DFT results

| Formula | Case | Method | Remark | Energy of the segregated solute minus that of the solute on a substitutional site in bulk CuAl2 [eV] |
|---|---|---|---|---|
| Ti on Al sites at the (211) twin boundary in θ-CuAl2 | on the most open Al site of the GB, 1 solute/0.74 nm² | r2SCAN meta-GGA | not checked against measurements | 0.00 |